First-principles data

Crystal & Space group & Theory & Plasma frequency [eV] & Rms Fermi velocity [×10⁵ m/s] & Resistivity times mean free path [×10⁻¹⁶ Ω m²] & Lowest plasma frequency [eV] & Highest plasma frequency [eV] & Resistivity times mean free path along best axis [×10⁻¹⁶ Ω m²] \\
\hline
Ga6Al5 & C2/m, #12 & DFT (r2SCAN) & 8.10 & 11.2 & 8.89 & 6.78 & 8.94 & 7.54 \\
Mn4Co8Al3Ge & R-3m, #166 & DFT (r2SCAN) & 2.23 & 2.23 & 25.4 & 2.20 & 2.25 & 24.8 \\